1. the reaction NH3* + I* → NH2* + HI* on Al/Cu-terminated θ-CuAl2(101): rev-vdW-DF2 (remark: this method missed its lab check; only an estimate, as no saddle converged) ΔE‡ from the separately adsorbed reactants 1.61 eV
2. Al diffusion along the Mo(110)/Ti-terminated TiN(111) coincidence interface, lattices matched 14:13 by surface cells, in-plane rotation 0.8°, TiN lattice strained to fit by 0.2% and -2.7%: RPBE (remark: the same calculation in r2SCAN missed its lab check; an idealized interface) activation energy for diffusion along [1̄11] (including any defect formation energy) 3.71 eV, activation energy for diffusion along [11̄2] (including any defect formation energy) 3.71 eV
3. adsorbate-free Al(111), N atom (bonded to 2 C and Zr, and to Al of the surface; one of 2 alike) of intact adsorbed ZrCp(NMe2)3, adsorbed at an areal density of 0.91/nm²: PBEsol ΔSCF on r2SCAN+rVV10 geometries (remark: not checked against measurements; partly dissociated, with a bond stretched by over 18%) core-level N 1s binding-energy shift (relative to N bonded to 2 C and Zr in gaseous ZrCp(NMe2)3, a mean over 3 such atoms, after adding the adsorbate-free surface's work function) -0.14 eV
4. monoclinic ZrO2 in P21/c, Mg on Zr's site next to Si on Zr's site, in its lowest form at each charge: DFT-HSE06 (remark: not checked against measurements) shift of the defect formation energy on -1.5% hydrostatic volume change, q = -2, Fermi level pinned at the valence band maximum 39 meV, shift of the defect formation energy on +1.5% hydrostatic volume change, q = -2, Fermi level pinned at the valence band maximum -14 meV, formation enthalpy change of the defect in charge state -2 with -2% equibiaxial strain in the (001) plane, Fermi energy at the valence-band edge -203 meV, formation enthalpy change of the defect in charge state -2 with +2% equibiaxial strain in the (001) plane, Fermi energy at the valence-band edge 76 meV, formation energy relative to the unstrained crystal at -1% strain under [100] uniaxial stress, charge -2, Fermi energy at the valence band edge 30 meV, formation energy relative to the unstrained crystal at +1% strain under [100] uniaxial stress, charge -2, Fermi energy at the valence band edge -28 meV
5. CH₃OH* → CH₃* + OH* on CO/Ru(0001) (CO precoverage = 9.8 nm⁻²), surface cell area 1.02 nm²: rev-vdW-DF2 (remark: the barrier may be too high, as the path starts above the reactants' lowest state) dTS(C-O), breaking bond 2.33 angstrom, transition-state imaginary-mode wavenumber with immobile slab atoms, sign dropped 402 1/cm, net adsorbate charge at the transition state from Bader analysis -0.14 e, zero-point energy correction to the forward activation energy -0.17 eV
6. free-standing HfO₂ slab (parent phase: polar orthorhombic Pca21, orientation: (101), cation layers: 10), c as the polar axis, unpassivated: r2SCAN+rVV10 (remark: not checked against measurements; it may have no barrier to the lower form; only metastable) effective coordination number in cation layer 1, counted from the positively polarized surface 5.3
7. hydroxylated hexagonal La₂O₃(0001) at a coverage of 10.0 OH per nm², band of the bend of OH bonded to Hf and two La (the 2nd highest in wavenumber of 4 such; one mode per cell) at the reacting site after the step O-HfCl3* + H2O → O-HfCl2(OH)* + HCl (earlier: HfCl4 binds at O-H and loses Cl as HCl), cell area 1.2 nm²: r2SCAN+rVV10 (remark: such values missed their lab check in r2SCAN+rVV10; one of several forms of this termination; the product may have lower forms) harmonic frequency 789 1/cm, vibrational wavenumber in the harmonic approximation with hydrogen exchanged for deuterium 577 1/cm
8. 4H-SiC in P63mc, As on Si's site next to a vacancy of Si, on the hexagonal site of Si and the quasi-cubic site of Si, net spin 3 μB at charge 0 and 2 μB at charge -1, in a metastable form at charge -1: DD-r2SCAN (remark: the same atoms are lower as another defect; the spin is unsure) ΔQ (0/-1) 0.84 amu^½ Å, largest atomic displacement between the 0 and -1 charge states 0.08 angstrom